Computed values

gaseous SiH2Br2⁻, doublet, anion of: dibromosilane
functional: ωB97X-D3(BJ)
Hirshfeld partial charge on silicon: 0.03 e
Hirshfeld charge on each H atom: -0.11 e
Hirshfeld charge on each Br atom: -0.41 e
Hirshfeld spin density on Si: 0.59
Hirshfeld ρs per H atom: 0.03
Hirshfeld ρs per Br atom: 0.17

gaseous SiCl3I⁻, doublet, anion of: trichloroiodosilane
functional: ωB97X-D3(BJ)
Hirshfeld partial charge on silicon: 0.14 e
lowest Cl Hirshfeld atomic charge: -0.29 e
Hirshfeld charge of the most positive chlorine atom: -0.22 e
Hirshfeld partial charge on iodine: -0.40 e
Hirshfeld spin density on Si: 0.42
minimum Cl atomic spin population (Hirshfeld): 0.04

gaseous SiEtF2, name: ethyldifluorosilicon
functional: ωB97X-D3(BJ)
Hirshfeld partial charge on silicon: 0.43 e
Hirshfeld charge of the ethyl ligand: -0.03 e
Hirshfeld charge on each F atom: -0.20 e
Hirshfeld spin density on Si: 0.74
Hirshfeld spin density on the ethyl group: 0.14
Hirshfeld ρs per F atom: 0.06

gaseous Si(tBu)Cl3⁺, doublet, cation of: (tert-butyl)trichlorosilane
functional: ωB97X-D3(BJ)
Hirshfeld partial charge on silicon: 0.43 e
t-butyl Hirshfeld charge: 0.50 e
Hirshfeld charge on each Cl atom: 0.03 e
Hirshfeld spin density on Si: 0.19
Hirshfeld spin population on the tert-butyl ligand: 0.65
Hirshfeld ρs per Cl atom: 0.05

gaseous SiBr(OMe)⁺, doublet, cation of: bromo(methoxo)silicon
functional: ωB97X-D3(BJ)
Hirshfeld partial charge on silicon: 0.70 e
Hirshfeld partial charge on bromine: 0.19 e
net Hirshfeld charge on the methoxide ligand: 0.12 e
Hirshfeld spin density on Si: 0.66
Hirshfeld spin density on Br: 0.21
Hirshfeld spin population on the methoxy ligand: 0.13

gaseous SiCl2(NHMe2), name: dichloro(dimethylamine)silicon
functional: ωB97X-D3(BJ)
Hirshfeld partial charge on silicon: 0.10 e
Hirshfeld charge on each Cl atom: -0.22 e
Hirshfeld charge on the dimethylamine ligand: 0.34 e

gaseous SiI(NMe2)3⁻, doublet, anion of: tris(dimethylamino)iodosilane
functional: ωB97X-D3(BJ)
remark: the ion is at best metastable
Hirshfeld partial charge on silicon: 0.33 e
Hirshfeld partial charge on iodine: -0.61 e
Hirshfeld charge on each NMe2 ligand: -0.24 e
Hirshfeld spin density on Si: 0.54
Hirshfeld spin density on I: 0.19
lowest Hirshfeld spin population (Nα − Nβ) of one dimethylamido ligand: 0.07

gaseous Si(NH2)2⁺, doublet, cation of: diamidosilicon
functional: ωB97X-D3(BJ)
Hirshfeld partial charge on silicon: 0.75 e
Hirshfeld q(NH2) per ligand: 0.13 e
Hirshfeld spin density on Si: 0.81
Hirshfeld spin on each NH2 group: 0.10

gaseous SiEt2Cl2⁻, doublet, anion of: dichlorodiethylsilane
functional: ωB97X-D3(BJ)
remark: the ion is at best metastable
Hirshfeld partial charge on silicon: 0.18 e
Hirshfeld charge on each ethyl group: -0.22 e
Hirshfeld charge on each Cl atom: -0.37 e
Hirshfeld spin density on Si: 0.58
Hirshfeld spin population on each ethyl ligand: 0.06
Hirshfeld ρs per Cl atom: 0.15

gaseous Si(tBu)F2⁻, singlet, anion of: (tert-butyl)difluorosilicon
functional: ωB97X-D3(BJ)
Hirshfeld partial charge on silicon: -0.05 e
t-butyl Hirshfeld charge: -0.38 e
Hirshfeld charge on each F atom: -0.28 e

gaseous SiH2ClBr⁻, doublet, anion of: bromochlorosilane
functional: ωB97X-D3(BJ)
Hirshfeld partial charge on silicon: 0.04 e
Hirshfeld charge on each H atom: -0.11 e
Hirshfeld partial charge on chlorine: -0.38 e
Hirshfeld partial charge on bromine: -0.44 e
Hirshfeld spin density on Si: 0.61
Hirshfeld ρs per H atom: 0.03

gaseous SiF2Br⁻, singlet, anion of: bromodifluorosilyl radical
functional: ωB97X-D3(BJ)
Hirshfeld partial charge on silicon: -0.01 e
Hirshfeld charge on each F atom: -0.29 e
Hirshfeld partial charge on bromine: -0.42 e

gaseous Si(vinyl)3⁻, singlet, anion of: trivinylsilicon
functional: ωB97X-D3(BJ)
Hirshfeld partial charge on silicon: -0.07 e
least positive Hirshfeld charge on one vinyl ligand: -0.33 e
most positive Hirshfeld charge on one vinyl ligand: -0.28 e

gaseous SiH2Cl2⁺, doublet, cation of: dichlorosilane (DCS)
functional: ωB97X-D3(BJ)
Hirshfeld partial charge on silicon: 0.54 e
Hirshfeld charge on each H atom: 0.01 e
Hirshfeld charge on each Cl atom: 0.22 e
Hirshfeld spin density on Si: 0.01
Hirshfeld ρs per H atom: 0.00
Hirshfeld ρs per Cl atom: 0.50

gaseous SiMe2(tBu)⁻, singlet, anion of: (tert-butyl)dimethylsilicon
functional: ωB97X-D3(BJ)
Hirshfeld partial charge on silicon: -0.13 e
charge per CH3 ligand (Hirshfeld): -0.26 e
t-butyl Hirshfeld charge: -0.36 e

gaseous SiCl(OMe)2⁺, singlet, cation of: chlorodimethoxosilicon
functional: ωB97X-D3(BJ)
Hirshfeld partial charge on silicon: 0.78 e
Hirshfeld partial charge on chlorine: 0.09 e
Hirshfeld charge summed over the atoms of a single methoxo ligand: 0.06 e

gaseous SiF(NH2)⁻, doublet, anion of: amidofluorosilicon
functional: ωB97X-D3(BJ)
remark: the ion is at best metastable
Hirshfeld partial charge on silicon: -0.37 e
Hirshfeld partial charge on fluorine: -0.33 e
Hirshfeld charge on the NH2 ligand: -0.29 e
Hirshfeld spin density on Si: 0.85
Hirshfeld spin density on F: 0.06
Hirshfeld spin population of the amido group: 0.09

gaseous SiCl2I2⁺, doublet, cation of: dichlorodiiodosilane
functional: ωB97X-D3(BJ)
Hirshfeld partial charge on silicon: 0.32 e
Hirshfeld charge on each Cl atom: 0.03 e
Hirshfeld charge on each I atom: 0.31 e
Hirshfeld spin density on Si: 0.01
Hirshfeld ρs per Cl atom: 0.00
Hirshfeld ρs per I atom: 0.50

gaseous SiI(NMe2)⁻, doublet, anion of: (dimethylamido)iodosilicon
functional: ωB97X-D3(BJ)
Hirshfeld partial charge on silicon: -0.20 e
Hirshfeld partial charge on iodine: -0.46 e
net Hirshfeld charge on the dimethylamide ligand: -0.35 e
Hirshfeld spin density on Si: 0.79
Hirshfeld spin density on I: 0.07
Hirshfeld spin on the dimethylamide ligand: 0.14

gaseous SiCl3(O2CH), name: trichloro(formato)silane
functional: ωB97X-D3(BJ)
Hirshfeld partial charge on silicon: 0.42 e
Hirshfeld charge on each Cl atom: -0.08 e
Hirshfeld charge on the formato ligand: -0.18 e

gaseous SiH2(iPr), name: dihydrido(isopropyl)silicon
functional: ωB97X-D3(BJ)
Hirshfeld partial charge on silicon: 0.21 e
charge from Hirshfeld population analysis on each terminal H bound to the central Si: -0.08 e
sum of Hirshfeld atomic charges over the isopropyl group: -0.05 e
Hirshfeld spin density on Si: 0.81
Hirshfeld spin population of each monatomic H ligand on the central Si: 0.05
Hirshfeld spin population on the isopropyl ligand: 0.10

gaseous SiHClBr2, name: dibromochlorosilane
functional: ωB97X-D3(BJ)
Hirshfeld partial charge on silicon: 0.30 e
Hirshfeld partial charge on hydrogen: -0.05 e
Hirshfeld partial charge on chlorine: -0.10 e
Hirshfeld charge on each Br atom: -0.08 e

gaseous SiMe3(NC4H8)⁺, doublet, cation of: trimethyl(pyrrolidino)silane
functional: ωB97X-D3(BJ)
Hirshfeld partial charge on silicon: 0.46 e
charge per CH3 ligand (Hirshfeld): -0.01 e
Hirshfeld charge on the pyrrolidino ligand: 0.56 e
Hirshfeld spin density on Si: 0.03
sum of Hirshfeld atomic spin populations within each CH3 ligand: 0.01
Hirshfeld spin population on the pyrrolidino ligand: 0.93

gaseous SiH3(NHMe)⁺, doublet, cation of: (methylamino)silane
functional: ωB97X-D3(BJ)
Hirshfeld partial charge on silicon: 0.51 e
min. Hirshfeld charge, single terminal H on central Si: -0.02 e
maximum Hirshfeld charge q of an individual terminal H on the central Si atom: -0.01 e
Hirshfeld charge on the methylamido ligand: 0.54 e
Hirshfeld spin density on Si: 0.04
minimum Hirshfeld spin population on a terminal H atom bonded to the central Si: 0.01

gaseous Si(nPr)(OMe)2, name: dimethoxo(propyl)silicon
functional: ωB97X-D3(BJ)
Hirshfeld partial charge on silicon: 0.35 e
Hirshfeld charge on the propyl ligand: -0.06 e
minimum q_Hirshfeld among the OMe ligands: -0.15 e
highest Hirshfeld charge on a methoxy ligand: -0.14 e
Hirshfeld spin density on Si: 0.69
Hirshfeld spin population on the propyl ligand: 0.12

gaseous Si(vinyl)F⁺, doublet, cation of: fluoro(vinyl)silicon
functional: ωB97X-D3(BJ)
Hirshfeld partial charge on silicon: 0.82 e
vinyl ligand charge (Hirshfeld): 0.28 e
Hirshfeld partial charge on fluorine: -0.10 e
Hirshfeld spin density on Si: 0.72
Hirshfeld ρ_spin(vinyl): 0.21
Hirshfeld spin density on F: 0.07

gaseous SiCl2(OMe), name: dichloro(methoxo)silicon
functional: ωB97X-D3(BJ)
Hirshfeld partial charge on silicon: 0.34 e
lowest Cl Hirshfeld atomic charge: -0.12 e
Hirshfeld charge of the most positive chlorine atom: -0.11 e
net Hirshfeld charge on the methoxide ligand: -0.12 e
Hirshfeld spin density on Si: 0.67
minimum Cl atomic spin population (Hirshfeld): 0.11

gaseous SiMe2Br⁺, singlet, cation of: bromodimethylsilicon
functional: ωB97X-D3(BJ)
Hirshfeld partial charge on silicon: 0.64 e
charge per CH3 ligand (Hirshfeld): 0.12 e
Hirshfeld partial charge on bromine: 0.13 e

gaseous SiH2FCl⁻, doublet, anion of: chlorofluorosilane
functional: ωB97X-D3(BJ)
remark: the ion is at best metastable
Hirshfeld partial charge on silicon: 0.04 e
Hirshfeld charge on each H atom: -0.12 e
Hirshfeld partial charge on fluorine: -0.32 e
Hirshfeld partial charge on chlorine: -0.47 e
Hirshfeld spin density on Si: 0.69
Hirshfeld ρs per H atom: 0.03

gaseous SiHMe(OEt)⁺, singlet, cation of: ethoxohydrido(methyl)silicon
functional: ωB97X-D3(BJ)
Hirshfeld partial charge on silicon: 0.76 e
partial charge (Hirshfeld) of the lone H on central Si: 0.00 e
sum of Hirshfeld atomic charges over the CH3 ligand: 0.13 e
Hirshfeld partial charge of the ethoxo group: 0.11 e

gaseous SiF3(OAc)⁻, doublet, anion of: (acetato)trifluorosilane
functional: ωB97X-D3(BJ)
Hirshfeld partial charge on silicon: 0.48 e
lowest F Hirshfeld atomic charge: -0.29 e
Hirshfeld charge of the most positive fluorine atom: -0.26 e
Hirshfeld charge on the acetato ligand: -0.68 e
Hirshfeld spin density on Si: 0.04
minimum F atomic spin population (Hirshfeld): 0.00

gaseous SiCl3(OtBu)⁺, doublet, cation of: (tert-butoxy)trichlorosilane
functional: ωB97X-D3(BJ)
Hirshfeld partial charge on silicon: 0.43 e
lowest Cl Hirshfeld atomic charge: -0.03 e
Hirshfeld charge of the most positive chlorine atom: -0.01 e
Hirshfeld charge on the tert-butoxide ligand: 0.63 e
Hirshfeld spin density on Si: 0.01
minimum Cl atomic spin population (Hirshfeld): 0.00